Computed values

With r2SCAN, we obtain for Ca₅Sn₄ intermetallic (space group C2/m, monoclinic) a bulk modulus of 39 GPa. Calculations on HfCo₃Si₂ (hafnium cobalt silicide) (space group P6/mmm, hexagonal) with r2SCAN yield a states at the Fermi level of 0.42 per eV per atom. With r2SCAN+rVV10, we obtain for BaY2Te4 (space group Cmcm) an electrons per atom (filled shells, Ba 5p) of 6.0, a band centre from the valence band top (filled shells, Ba 5p) of -13.13 eV, an electrons per atom (filled shells, Y 4d) of 1.8, an electrons per atom (filled shells, Te 5s) of 1.7, a band centre from the valence band top (filled shells, Te 5s) of -10.38 eV and an electrons per atom (filled shells, Te 5p) of 4.8. With r2SCAN, we obtain for TiP-type HfAs (space group P6₃/mmc, hexagonal) (remark: metallic, and in good metals electrons carry most of the heat) an electronic thermal conductivity by Wiedemann Franz at 300 K of 20 W/(m K), a bulk over shear modulus of 1.87, a longitudinal sound speed of 4.67 km/s, a transverse sound speed of 2.61 km/s, a mean sound speed of 2.90 km/s, a Debye temperature of 320 K and a minimum lattice thermal conductivity of 0.75 W/(m K). With r2SCAN+rVV10, we obtain for KHgSnBr5 (space group C2/c) a nearest neighbours (Hg–Br) of 2.62 Å, a nearest neighbours (Sn–Br) of 2.87 Å and a nearest neighbours (K–Br) of 3.25 Å. With r2SCAN, we obtain for Sc₃MgPd₂ intermetallic (space group P4/mmm, tetragonal) a nearest neighbours (Sc–Pd) of 2.83 Å and a nearest neighbours (Sc–Mg) of 3.12 Å. Calculations on AgTaWO₆ (silver tantalum tungsten oxide) (space group P-31c, trigonal) with r2SCAN yield an elastic constant (C11) of 228 GPa, an elastic constant (C12) of 148 GPa, an elastic constant (C13) of 35.6 GPa, an elastic constant (C33) of 64.4 GPa, an elastic constant (C44) of 13.5 GPa and an elastic constant (C15) of 0.8 GPa. Calculations on La₇Ru₄C₉ (lanthanum ruthenium carbide) (space group C2/m, monoclinic) with r2SCAN yield a nearest neighbours (C–C) of 1.32 Å, a nearest neighbours (Ru–C) of 1.91 Å and a nearest neighbours (La–C) of 2.64 Å.